Simulation summary

crystal & symmetry & case & method & remark & theoretical energy band gap [eV] & experimental value \\
\hline
YAgAl$_4$Ge$_2$ & #166 & (10$\bar{1}$0) surface, 4.9 Å film & LDA & - & 0.00 & - \\
VMo$_4$ & #166 & (0001) surface, 8.9 Å film & mBEEF & - & 0.00 & - \\
SrMgPtGa$_2$ & #44 & (100) surface, 6.5 Å film & PBEsol & - & 0.00 & - \\
LuYO$_4$ & #8 & (010) surface, 7.3 Å film & HSEsol+SOC & - & 3.95 & - \\
Nb$_3$Ru$_4$Al & #123 & - & HSE06 & - & 0.00 & - \\
ordered BeGe$_{0.5}$Si$_{0.5}$As$_2$ & #82 & - & PBEsol & - & 0.51 & - \\
Sr3RhN3 & P63/m & (0001) surface, 5.3 Å film & r2SCAN & - & 0.00 & - \\
AuSnSbTe$_3$ & #11 & (010) surface, 8.6 Å film & HISS & - & 1.09 & - \\
K$_2$SnBr$_4$ & #12 & (100) surface, 12.4 Å film & GW (G₀W₀@r²SCAN) & - & 5.04 & - \\
Sc$_5$GeTe$_4$ & #87 & (100) surface, 4.6 Å film & HSE06 & - & 0.00 & - \\
Nb$_3$C$_2$ & #167 & - & r²SCAN+SOC & - & 0.00 & - \\
YZrAs & #139 & (100) surface, 6.1 Å film & HISS & - & 0.00 & - \\
Al$_3$BP$_3$As & #25 & - & N12-SX & - & 1.40 & - \\
Sc2NiAl4Si2 & I4/mmm & (101) surface, 7.8 Å film & HSE06 & - & 0.00 & - \\
Zr$_2$AgAuZn$_4$ & #38 & - & HSE06 & - & 0.00 & - \\
K$_2$AuAgO$_4$ & #38 & - & LDA & - & 0.62 & - \\
TiPdIn & #194 & - & HSE06 & - & 0.00 & - \\
CrSi$_2$ & #70 & (010) surface, 9.5 Å film & SCAN+rVV10 & doubtful & 0.00 & bulk CrSi2 (C40, P6222): band gap = 0.35 eV (single crystal) \\
Nb8Au & I4/mmm & (101) surface, 6.4 Å film & r2SCAN & - & 0.00 & - \\
FeCo5Ni12 & Cmmm & (100) surface, 10.4 Å film & r2SCAN & - & 0.00 & - \\
MgY$_4$Zn$_2$Al & #166 & - & HSE06 & - & 0.00 & - \\
Pt$_4$CuSn & #12 & (100) surface, 8.8 Å film & HSE03+SOC & - & 0.00 & - \\
RhCo8 & I4/mmm & (100) surface, 7.5 Å film & HSE06 & - & 0.00 & - \\
Sc4O5 & I4/m & - & r2SCAN & - & 0.00 & - \\
TiV$_3$C$_2$P$_2$ & #156 & (11$\bar{2}$0) surface, 6.1 Å film & HSE06 & - & 0.00 & - \\
Ba$_2$ZnBi$_2$ & #36 & (100) surface, 4.9 Å film & PBEsol & - & 0.96 & - \\
Ti$_4$TaV$_3$N$_4$ & #107 & - & PBEsol & - & 0.00 & - \\
Li4SnSiS6 & P1 & - & HSE06 & - & 3.63 & - \\
Mg8Au3Sn2 & Cmmm & (010) surface, 13.7 Å film & HSE06 & - & 0.00 & - \\
ordered Ga$_{0.75}$Al$_{0.25}$N & #160 & (11$\bar{2}$0) surface, 7.9 Å film & HSEsol+SOC & - & 2.90 & Ga0.75Al0.25N (alloy, amorphous): optical gap = 4.1 eV (film, from transmission cutoff near 300 nm, UV-visible transmission) \\
BaSrCu2Si2 & P-3m1 & (11-20) surface, 4.1 Å film & HSE06 & - & 0.00 & - \\
SrLaZn$_2$Si$_2$ & #164 & (11$\bar{2}$0) surface, 8.4 Å film & HISS & - & 0.00 & - \\